r2SCAN+rVV10 predicts that DyPaPo4 (Imm2) has a Pa-site m_spin magnitude (incl. SOC, excl. 4f moments) of 0.92 Bohr magnetons.

r²SCAN predicts that double perovskite IrNd2LiO6 has an Ir-site m_spin magnitude (incl. SOC, excl. 4f moments) of 0.71 Bohr magnetons.

r²SCAN predicts that Nd3IrO7 (P21/c) has an Ir-site m_spin magnitude (incl. SOC, excl. 4f moments) of 0.73 Bohr magnetons and a net spin magnetic moment with spin-orbit coupling, excluding 4f moments of 0.81 μB per formula unit.

r²SCAN gives Nd2Mn3Sb4S12 (P-1) a Mn-site m_spin magnitude (incl. SOC, excl. 4f moments) of 4.24 Bohr magnetons and a net spin magnetic moment with spin-orbit coupling, excluding 4f moments of 0.07 μB per formula unit.

r²SCAN predicts that CsCl-type HgNd has a Nd-site m_spin magnitude (incl. SOC, excl. 4f moments) of 0.22 Bohr magnetons and a net spin magnetic moment with spin-orbit coupling, excluding 4f moments of 0.47 μB per formula unit.

r²SCAN gives cubic PuTmK2O6 (No. 225) a Pu-site m_spin magnitude (incl. SOC, excl. 4f moments) of 1.09 Bohr magnetons.

r2SCAN+U gives rhombohedral UTbCa2O6 (No. 146) a U-site m_spin magnitude (incl. SOC, excl. 4f moments) of 0.89 Bohr magnetons and a net spin magnetic moment with spin-orbit coupling, excluding 4f moments of 0.95 μB per formula unit.

r2SCAN+rVV10 gives monoclinic PuTbK2Te4 (No. 10) a Pu-site m_spin magnitude (incl. SOC, excl. 4f moments) of 4.80 Bohr magnetons.

r²SCAN predicts that monoclinic PuNdN2I (No. 11) has a Pu-site m_spin magnitude (incl. SOC, excl. 4f moments) of 3.31 Bohr magnetons.

r2SCAN+rVV10 gives Rb2Tb2NpS6 (C2/m) a Np-site m_spin magnitude (incl. SOC, excl. 4f moments) of 2.79 Bohr magnetons.

r²SCAN gives rhombohedral Pu3DyNa4S8 (No. 166) a Pu-site m_spin magnitude (incl. SOC, excl. 4f moments) of 4.56 Bohr magnetons and a net spin magnetic moment with spin-orbit coupling, excluding 4f moments of 14.54 μB per formula unit.

r2SCAN+rVV10 predicts that rhombohedral UTbPb2S6 (No. 146) has a U-site m_spin magnitude (incl. SOC, excl. 4f moments) of 1.13 Bohr magnetons.

r2SCAN+rVV10 predicts that monoclinic PaDy2K2S6 (No. 12) has a Pa-site m_spin magnitude (incl. SOC, excl. 4f moments) of 0.87 Bohr magnetons and a net spin magnetic moment with spin-orbit coupling, excluding 4f moments of 0.95 μB per formula unit.

r2SCAN+rVV10 gives trigonal PuSmSbI2 (No. 156) a Pu-site m_spin magnitude (incl. SOC, excl. 4f moments) of 5.03 Bohr magnetons and a net spin magnetic moment with spin-orbit coupling, excluding 4f moments of 5.54 μB per formula unit.

r²SCAN predicts that trigonal Os2HoK3O9 (No. 164) has an Os-site m_spin magnitude (incl. SOC, excl. 4f moments) of 0.30 Bohr magnetons.

r²SCAN gives monoclinic PuPm2Sr3N6 (No. 12) a Pu-site m_spin magnitude (incl. SOC, excl. 4f moments) of 2.28 Bohr magnetons, a N-site m_spin magnitude (incl. SOC, excl. 4f moments) of 0.11 Bohr magnetons and a net spin magnetic moment with spin-orbit coupling, excluding 4f moments of 1.89 μB per formula unit.

r2SCAN+rVV10 predicts that rhombohedral PaPm3Cs3S8 (No. 166) has a Pa-site m_spin magnitude (incl. SOC, excl. 4f moments) of 0.88 Bohr magnetons and a net spin magnetic moment with spin-orbit coupling, excluding 4f moments of 0.95 μB per formula unit.

r²SCAN predicts that tetragonal NpPmO4 (No. 127) has a Np-site m_spin magnitude (incl. SOC, excl. 4f moments) of 1.74 Bohr magnetons and a net spin magnetic moment with spin-orbit coupling, excluding 4f moments of 1.91 μB per formula unit.

r²SCAN gives hexagonal Sn6Mn6Tb (No. 191) a Tb-site m_spin magnitude (incl. SOC, excl. 4f moments) of 0.23 Bohr magnetons, a Mn-site m_spin magnitude (incl. SOC, excl. 4f moments) of 3.73 Bohr magnetons and a net spin magnetic moment with spin-orbit coupling, excluding 4f moments of 20.64 μB per formula unit.

r²SCAN predicts that Pr3ReO7 (Cmcm) has a Re-site m_spin magnitude (incl. SOC, excl. 4f moments) of 0.81 Bohr magnetons and a net spin magnetic moment with spin-orbit coupling, excluding 4f moments of 0.46 μB per formula unit.

r²SCAN predicts that cubic AuNi4Tb (No. 216) has a Ni-site m_spin magnitude (incl. SOC, excl. 4f moments) of 0.40 Bohr magnetons and a net spin magnetic moment with spin-orbit coupling, excluding 4f moments of 1.33 μB per formula unit.

r²SCAN predicts that PmScNpO6 (P-31c) has a Np-site m_spin magnitude (incl. SOC, excl. 4f moments) of 0.97 Bohr magnetons and a net spin magnetic moment with spin-orbit coupling, excluding 4f moments of 0.94 μB per formula unit.

r2SCAN+rVV10 gives monoclinic USm2Cs2Se6 (No. 12) a U-site m_spin magnitude (incl. SOC, excl. 4f moments) of 1.88 Bohr magnetons.

r²SCAN gives rhombohedral Np3HoCs2O12 (No. 166) a Np-site m_spin magnitude (incl. SOC, excl. 4f moments) of 0.60 Bohr magnetons and a net spin magnetic moment with spin-orbit coupling, excluding 4f moments of 1.85 μB per formula unit.

r²SCAN predicts that orthorhombic ErCmS3 (No. 63) has a sizes of spin moments without 4f moments (with spin-orbit coupling, Cm) of 6.51 μB.

r2SCAN+rVV10 predicts that orthorhombic MnNdRbTe3 (No. 63) has a Mn-site m_spin magnitude (incl. SOC, excl. 4f moments) of 4.28 Bohr magnetons.

r2SCAN+rVV10 gives rhombohedral NpDy3Rb3S8 (No. 166) a Np-site m_spin magnitude (incl. SOC, excl. 4f moments) of 2.81 Bohr magnetons.